First-principles data

At the r2SCAN meta-GGA level, ScCuIn (P$\bar{6}$2m) shows an E$_{f}$ of -0.4 eV per atom.